First-principles data

gas-phase reaction Al(SMe)3 → Al(SMe)2 + SMe | ωB97M(2)//PBE0-D3(BJ) (remark: not checked against measurements) | bond dissociation enthalpy (BDE) at 298 K: 370.4 kJ/mol
gas-phase reaction GeCl3(acac) → GeCl2(acac) + Cl, acac: acetylacetonato | CCSD(T)//PBE0-D3(BJ) | bond dissociation enthalpy (BDE) at 298 K: 339.2 kJ/mol
gas-phase reaction Cr(CO)5(PF3) → Cr(CO)5 + PF3 | ωB97M-V//PBE0-D3(BJ) (remark: this method missed its lab check) | bond dissociation enthalpy (BDE) at 298 K: 161.5 kJ/mol | Gibbs energy change on reaction at 298 K and 1 bar: 113 kJ/mol | Gibbs energy change on reaction at 500 K and 1 bar: 77 kJ/mol | Gibbs energy change on reaction at 700 K and 1 bar: 43 kJ/mol
the gas-phase reaction SiH3(iBu) → SiH3 + iBu | ωB97M-V//PBE0-D3(BJ) | bond dissociation enthalpy (BDE) at 298 K: 361.0 kJ/mol | Gibbs energy change on reaction at 298 K and 1 bar: 310 kJ/mol | Gibbs energy change on reaction at 500 K and 1 bar: 274 kJ/mol | Gibbs energy change on reaction at 700 K and 1 bar: 238 kJ/mol
gas-phase reaction HfEt(NMe2)3 → HfEt(NMe2)2 + NMe2 | r2SCAN-D4//PBE0-D3(BJ) (remark: not checked against measurements) | bond dissociation enthalpy (BDE) at 298 K: 375.7 kJ/mol
gas-phase reaction BF3(PMe3) → BF3 + PMe3 | ωB97M(2)//PBE0-D3(BJ) (remark: this method missed its lab check) | bond dissociation enthalpy (BDE) at 298 K: 61.9 kJ/mol
gas-phase reaction GaCl3(NCMe) → GaCl3 + MeCN, NCMe: acetonitrile | r2SCAN-D4//PBE0-D3(BJ) (remark: this method missed its lab check) | bond dissociation enthalpy (BDE) at 298 K: 87.9 kJ/mol
the gas-phase reaction NiCl2(NH3) → NiCl2 + NH3 | r2SCAN-D4//PBE0-D3(BJ) (remark: this method missed its lab check) | bond dissociation enthalpy (BDE) at 298 K: 116.3 kJ/mol
the gas-phase reaction Mo(MeCp)(CO)2(NO) → Mo(MeCp)(CO)(NO) + CO | ωB97M(2)//PBE0-D3(BJ) (remark: this method missed its lab check) | bond dissociation enthalpy (BDE) at 298 K: 208.8 kJ/mol
gas-phase reaction Sc(iPr)3 → Sc(iPr)2 + iPr | CCSD(T)//PBE0-D3(BJ) (remark: not checked against measurements) | bond dissociation enthalpy (BDE) at 298 K: 281.7 kJ/mol
gas-phase reaction TaF4(OSiMe3) → TaF4 + OSiMe3 | ωB97M-V//PBE0-D3(BJ) (remark: not checked against measurements) | bond dissociation enthalpy (BDE) at 298 K: 517.7 kJ/mol | Gibbs energy change on reaction at 298 K and 1 bar: 467 kJ/mol | Gibbs energy change on reaction at 500 K and 1 bar: 430 kJ/mol | Gibbs energy change on reaction at 700 K and 1 bar: 392 kJ/mol
gas-phase reaction SnCl3(NEtMe) → SnCl2(NEtMe) + Cl | CCSD(T)//PBE0-D3(BJ) | bond dissociation enthalpy (BDE) at 298 K: 321.9 kJ/mol
the gas-phase reaction GaF3(py) → GaF3 + pyridine, py: pyridine | r2SCAN-D4//PBE0-D3(BJ) (remark: this method missed its lab check) | bond dissociation enthalpy (BDE) at 298 K: 170.6 kJ/mol
gas-phase reaction SnMe3(OH) → SnMe3 + OH | ωB97M-V//PBE0-D3(BJ) (remark: not checked against measurements) | bond dissociation enthalpy (BDE) at 298 K: 398.6 kJ/mol | Gibbs energy change on reaction at 298 K and 1 bar: 357 kJ/mol | Gibbs energy change on reaction at 500 K and 1 bar: 328 kJ/mol | Gibbs energy change on reaction at 700 K and 1 bar: 300 kJ/mol
gas-phase reaction Bi(SiH3)Cl2 → BiCl2 + SiH3 | PBE0-D3(BJ) (remark: not checked against measurements) | bond dissociation enthalpy (BDE) at 298 K: 197.4 kJ/mol | ΔS(298 K, 1 bar) for the reaction: 153 J/(mol K)
gas-phase reaction Y(dmap)3 → Y(dmap)2 + dmap, dmap: 1-dimethylamino-2-propoxo | ωB97M-V//PBE0-D3(BJ) (remark: not checked against measurements; the functionals disagree widely) | bond dissociation enthalpy (BDE) at 298 K: 553.4 kJ/mol | Gibbs energy change on reaction at 298 K and 1 bar: 487 kJ/mol | Gibbs energy change on reaction at 500 K and 1 bar: 440 kJ/mol | Gibbs energy change on reaction at 700 K and 1 bar: 393 kJ/mol